According to DD-PBE0 on HSE06 geometries, Al on Hf's site next to Lu on Hf's site in monoclinic HfO2 in P21/c (charge -1, spin 1/2, about C1 symmetry, nucleus: O with 1 Al at 1.89 Å, 1 Hf at 2.14 Å and 1 Lu at 2.57 Å, with the most spin) (remark: this charge is never the stable one) has a ¹⁷O isotropic hyperfine coupling constant of -52.3 MHz, an A_dip(¹⁷O) (A∥ = A_iso + 2A_dip) of -87.3 MHz, a nuclear quadrupole coupling constant of ¹⁷O of -9.51 MHz and a N↑ − N↓ in the atom's Voronoi cell of 0.556 electrons.
At the HSE06 level, an In substitutional on Zr (In(Zr)) in monoclinic ZrO2 in P21/c (charge +1, spin 1, about C1 symmetry, nucleus: O with 3 Zr at 2.05 to 2.18 Å, 2.7 Å from the atom with the most spin) (remark: a lower, rearranged state exists) shows a ¹⁷O isotropic hyperfine coupling constant of -5.95 MHz, an A_dip(¹⁷O) (A∥ = A_iso + 2A_dip) of -6.09 MHz, a nuclear quadrupole coupling constant of ¹⁷O of -1.48 MHz, an EFG asymmetry parameter η of 0.53, a N↑ − N↓ in the atom's Voronoi cell of 0.070 electrons and a l = 0 projected spin population in the atom's PAW sphere of 0.002 electrons.
At the PBEsol on HSE06 geometries level, an Os substitutional on Al (Os(Al)) in corundum (Al2O3) (charge +1, spin 1, about C1 symmetry, nucleus: O with 3 Al at 1.85 to 2.00 Å and 1 Os at 1.99 Å, 1.99 Å from the atom with the most spin) (remark: not fully relaxed) shows a ¹⁷O isotropic hyperfine coupling constant of -1.49 MHz, an A_dip(¹⁷O) (A∥ = A_iso + 2A_dip) of -5.25 MHz and a N↑ − N↓ in the atom's Voronoi cell of 0.073 electrons.